Calculated properties

* CoIn3Ni2 (P-3m1, No. 164): PBEsol+DMFT largest lasting moment of a d shell in the paramagnet 0.572 μB, largest instantaneous moment of a d shell 1.447 μB, mass enhancement of the quasiparticles 1.679
* Fe3Al (I4/mmm), -3% biaxial strain in the (001) plane: PBEsol+DMFT largest lasting moment of a d shell in the paramagnet 2.133 μB, largest instantaneous moment of a d shell 2.485 μB
* CoFePt6 (I4/mmm, No. 139): PBEsol+DMFT largest lasting moment of a d shell in the paramagnet 2.898 μB, largest instantaneous moment of a d shell 3.059 μB
* Ba2NiSi2Zn3 (P3m1, No. 156): PBEsol+DMFT largest lasting moment of a d shell in the paramagnet 0.055 μB, largest instantaneous moment of a d shell 0.906 μB, mass enhancement of the quasiparticles 1.044
* Mn2Zn3Zr (P4/mmm, No. 123), under biaxial strain of -1% in the (001) plane: PBEsol+DMFT largest lasting moment of a d shell in the paramagnet 3.323 μB, largest instantaneous moment of a d shell 3.488 μB
* CrAu3 (Pm-3m): PBEsol+DMFT largest lasting moment of a d shell in the paramagnet 4.486 μB, largest instantaneous moment of a d shell 4.547 μB
* Bi4CoP4Rh3 (P1, No. 1), under biaxial strain of -3% in the (100) plane: PBEsol+DMFT largest lasting moment of a d shell in the paramagnet 0.072 μB, largest instantaneous moment of a d shell 1.359 μB, mass enhancement of the quasiparticles 1.069
* cubic perovskite SrNbO3 (Pm-3m), at 15 GPa: PBEsol+DMFT largest lasting moment of a d shell in the paramagnet 0.117 μB, largest instantaneous moment of a d shell 1.486 μB, mass enhancement of the quasiparticles 1.176